In2AsSb in Cm
functional: r2SCAN
mass density: 5.557 g/cm3
average distance from each atom to its closest neighbor: 2.700 Å

Cr-Zn compound CrZn in P4/nmm
functional: r2SCAN
mass density: 7.690 g/cm3
average distance from each atom to its closest neighbor: 2.451 Å
cell parameter a: 2.931 Å
lattice constant c: 5.900 Å
average Zn-site bond length (14 nearest neighbors): 2.756 Å

Ba3PbO5 in P-43m
functional: HSE06
mass density: 6.090 g/cm3
average distance from each atom to its closest neighbor: 2.347 Å
cell parameter a: 5.755 Å
average Pb-site bond length (4 nearest neighbors): 2.045 Å

Cd2ZnS3 (cadmium zinc sulfide) in Cc
functional: PBEsol
mass density: 4.696 g/cm3
average distance from each atom to its closest neighbor: 2.390 Å
cell parameter a: 6.935 Å
lattice constant b: 12.07 Å
lattice constant c: 6.912 Å
conventional-cell β: 109.1 °

Au2HfS2Se in C2/m
functional: PBEsol
mass density: 8.095 g/cm3
average distance from each atom to its closest neighbor: 2.403 Å
lattice constant b: 3.790 Å
lattice constant c: 8.517 Å
conventional-cell β: 103.9 °
average Au-site bond length (7 nearest neighbors): 2.955 Å

Fr2KI3 (francium potassium iodide) in P-3m1, P3m1-ordered, unlike-pair fraction 17%
functional: HSE06
mass density: 4.227 g/cm3
average distance from each atom to its closest neighbor: 3.822 Å
cell parameter a: 5.414 Å
lattice constant c: 26.80 Å

C9H7Sb3 in P-1
functional: r2SCAN+D3(BJ)
mass density: 3.343 g/cm3
average distance from each atom to its closest neighbor: 1.317 Å
cell parameter a: 3.489 Å
lattice constant b: 9.417 Å
lattice constant c: 14.77 Å
average distance from the Sb site to the atoms in its nearest-neighbour shell: 2.173 Å

RbAg3F6 (rubidium silver fluoride) in Cmmm
functional: r2SCAN
mass density: 5.170 g/cm3
average distance from each atom to its closest neighbor: 2.185 Å
cell parameter a: 8.013 Å
lattice constant b: 11.77 Å
lattice constant c: 3.562 Å
average Rb-site bond length (8 nearest neighbors): 2.863 Å

Ti3Se4Te2 in C2/m
functional: r2SCAN+D3(BJ)
mass density: 5.560 g/cm3
average distance from each atom to its closest neighbor: 2.583 Å
cell parameter a: 14.11 Å
lattice constant b: 3.596 Å
lattice constant c: 8.860 Å
conventional-cell β: 108.2 °

Ta2Ir5RuGe4 (tantalum iridium ruthenium germanide) in I4/mmm
functional: r2SCAN
mass density: 16.23 g/cm3
average distance from each atom to its closest neighbor: 2.629 Å
cell parameter a: 4.111 Å
lattice constant c: 20.76 Å
average Ge-site bond length (13 nearest neighbors): 2.753 Å

SrCa3MgIn3 in R-3m, R-3m order with 25% unlike pairs
functional: r2SCAN
mass density: 3.986 g/cm3
average distance from each atom to its closest neighbor: 3.330 Å
cell parameter a: 5.531 Å
lattice constant c: 54.39 Å

CoReS4 (cobalt rhenium sulfide) in Cmmm
functional: r2SCAN
mass density: 6.202 g/cm3
average distance from each atom to its closest neighbor: 2.268 Å
cell parameter a: 7.446 Å
lattice constant b: 7.571 Å
lattice constant c: 3.546 Å
average S-site bond length (3 nearest neighbors): 2.297 Å

Zr-Ta-Al compound ZrTaAl in P63/mmc
functional: r2SCAN
mass density: 8.900 g/cm3
average distance from each atom to its closest neighbor: 2.780 Å
cell parameter a: 4.791 Å
lattice constant c: 5.615 Å
average Zr-site bond length (11 nearest neighbors): 2.957 Å

Ta-Ag-Au compound Ta3AgAu in Fmm2, atomic ordering with Fmm2 symmetry
functional: r2SCAN
mass density: 16.06 g/cm3
average distance from each atom to its closest neighbor: 2.813 Å
cell parameter a: 4.761 Å
lattice constant b: 14.30 Å
lattice constant c: 15.45 Å

C2H5AsO2 in P1, pressurized to 4 GPa
functional: rVV10
mass density: 2.480 g/cm3
average distance from each atom to its closest neighbor: 1.239 Å
average As-site bond length (3 nearest neighbors): 1.688 Å

Ti-Co-Ir-Bi compound Ti4Co3IrBi4 in P-43m
functional: HSE06
mass density: 10.60 g/cm3
average distance from each atom to its closest neighbor: 2.590 Å
cell parameter a: 6.025 Å
average Bi-site bond length (10 nearest neighbors): 2.852 Å

LuTaO4 in I41/a
functional: HSE06
mass density: 9.689 g/cm3
average distance from each atom to its closest neighbor: 1.949 Å
cell parameter a: 5.153 Å
lattice constant c: 10.84 Å
average Ta-site bond length (4 nearest neighbors): 1.878 Å
experimental value: LuTaO4 (phase not stated): density = 9.75 g/cm³

Ga4PAsBiSb in Pm
functional: r2SCAN
mass density: 5.783 g/cm3
average distance from each atom to its closest neighbor: 2.496 Å
cell parameter a: 7.237 Å
lattice constant b: 4.163 Å
lattice constant c: 7.244 Å
conventional-cell β: 109.7 °

Sr-Pt-Bi compound SrPt4Bi6 in C2/c
functional: r2SCAN
mass density: 11.70 g/cm3
average distance from each atom to its closest neighbor: 2.772 Å
cell parameter a: 9.598 Å
lattice constant b: 9.304 Å
lattice constant c: 13.49 Å
conventional-cell β: 91.49 °

La-Pd-Ag compound La8Pd2Ag in C2/m
functional: r2SCAN
mass density: 6.954 g/cm3
average distance from each atom to its closest neighbor: 2.964 Å
cell parameter a: 19.02 Å
lattice constant b: 5.405 Å
lattice constant c: 7.009 Å
conventional-cell β: 108.3 °

Ni2GaS4 in Fd-3m
functional: r2SCAN
mass density: 4.548 g/cm3
average distance from each atom to its closest neighbor: 2.315 Å
cell parameter a: 9.730 Å
average Ni-site bond length (6 nearest neighbors): 2.319 Å

Sn4S3Te in C2/c
functional: PBEsol
mass density: 5.705 g/cm3
average distance from each atom to its closest neighbor: 2.849 Å
cell parameter a: 8.225 Å
lattice constant b: 16.80 Å
lattice constant c: 7.160 Å
conventional-cell β: 124.7 °

Pb7In3O2 (lead indium oxide) in Cmmm
functional: r2SCAN
mass density: 9.692 g/cm3
average distance from each atom to its closest neighbor: 2.737 Å
cell parameter a: 5.063 Å
lattice constant b: 24.42 Å
lattice constant c: 5.063 Å
average distance from the Pb site to the atoms in its nearest-neighbour shell: 2.515 Å

Ca3FeN3 (calcium iron nitride) in Cmcm
functional: PBEsol
mass density: 3.526 g/cm3
average distance from each atom to its closest neighbor: 2.016 Å
cell parameter a: 8.339 Å
lattice constant b: 9.941 Å
lattice constant c: 4.956 Å
average Fe-site bond length (3 nearest neighbors): 1.764 Å